Simulation summary

isolated slab with 6 metal-atom layers built from bulk ferroelectric Pca21 HfO₂ in the (100) orientation, polarization along c, 1×2 in-plane cell, no adsorbates, 1 Ce-for-Hf substitutions per 51 Å² cell, dopants one cation layer below the surface; r2SCAN+rVV10 (remark: not checked against measurements); ⟨ECoN⟩ of Ce 6.6; average Ce bond length 2.263 Å; mean Ce Bader charge 2.39 e; average change in host bond vectors far from the dopant sites 0.01 Å